mBJ predicts that InAgMg$_{2}$S$_{4}$ (Fmm2) has an absorption edge at α = 10 μm⁻¹ of 3.715 eV, a reflectance at 589 nm of 13.42 %, a refractive index n (λ = 589 nm) of 2.156, a k at 589 nm of 0.000, a refractive index n (λ = 193 nm) of 2.413 and a k at 193 nm of 0.792. PBEsol gives B-site P (PB) (3-fold site) in NiUB$_{4}$ (I4/mmm) (site fraction 1/32) a density of states within about 0.4 eV of the Fermi energy of 0.953 states/eV per atom, a spin polarisation of the electronic states near the Fermi level of 27.55 %, a total magnetization of the cell of 8.07 μB and a max. atomic spin moment m$_{s}$ of 0.946 μB. PBEsol gives a neutral O interstitial ($\mathrm{O_{i}}$) in L10 NiCo (P4/mmm) (supercell of 32 atoms) (remark: doubtful) a total magnetization of the cell of 36.68 μB. r2SCAN gives Ni substituting for Mg (11-fold site) in Mg9Si5 (P63/m) (1 in 18) a density of states within about 0.4 eV of the Fermi energy of 0.237 states/eV per atom. r²SCAN+rVV10 gives Cd$_{3}$Mg$_{2}$S$_{4}$Te(11$\bar{2}$0) (R3m) (film thickness 4.2 Å) a surface energy σ of 0.5 J/m^2. HSE06 predicts that Ga$_{3}$MoZr$_{4}$ (I4/mcm) has a theoretical bandgap energy of 0.0 eV. r2SCAN gives In$_{2}$ScN$_{3}$(010) (Immm) (film thickness 4.6 Å) an ionization potential (IP) of 4.3 eV. PBEsol predicts that Cu-site Zr (ZrCu) in orthorhombic CuSrO$_{2}$ (site fraction 1/8) has a density of states within about 0.4 eV of the Fermi energy of 0.287 states/eV per atom. PBEsol gives Al$_{10}$As$_{5}$P$_{3}$Sb$_{2}$ (Pm) a ΔH$_{f}$ of -0.2 eV per atom. PBEsol predicts that GaAl$_{3}$P$_{3}$Sb (Amm2) has a hole effective mass (harmonic mean over directions) of 0.196 m_0, a shear modulus (VRH average) of 41.31 GPa, a VRH Young's modulus of 104.8 GPa, a largest normal-mode wavenumber at the simulation cell's Brillouin-zone center of 412.1 1/cm, a Poisson's ratio (Voigt–Reuss–Hill average) of 0.269 and a calculated Vickers hardness (empirical relation) of 6.237 GPa. PBEsol gives YB$_{6}$(110) (Pm$\bar{3}$m) (film thickness 14.4 Å) an E$_{vac}$ − E$_{F}$ of 5.3 eV. As measured, YB6 (Pm-3m) has a work function of 2.22 eV (extrapolated to 0 K; increases linearly with temperature, thermionic emission). r²SCAN+D3(BJ) predicts that Zr3TiSe2Te6 (P2/m) has a lattice constant a of 9.424 angstrom, a b lattice parameter of 3.879 angstrom, a unit-cell parameter c of 9.474 angstrom, a ρ of 5.971 g/cm3, a mean nearest-neighbour (NN) spacing of 2.760 angstrom and a conventional unit cell angle β of 91.06 °. PBEsol+DMFT gives WCoPb$_{2}$O$_{6}$ (C2/m) (remark: not the ground state) a largest persistent d-electron local moment in the paramagnet of 2.850 μB and a maximum instantaneous local moment of a d shell of 2.883 μB. r2SCAN gives a (11$\bar{2}$0) thin film of Al$_{2}$Y$_{4}$La (≈8-Å-thick layer with the outermost Al substituted by Ga, indices in the ordered crystal's lattice basis) a density of states within about 0.2 eV of the Fermi energy of 1.196 states/eV per atom. HSE06 predicts that a neutral Sc vacancy (site 2 of 3) in Sc5Rh6Ga (Immm) (24-atom cell) has a density of states within about 0.4 eV of the Fermi energy of 0.253 states/eV per atom. r²SCAN+SOC gives AgLa$_{6}$Mg$_{5}$(100) (Cmmm) (film thickness 8.2 Å) an E$_{vac}$ − E$_{F}$ of 3.2 eV.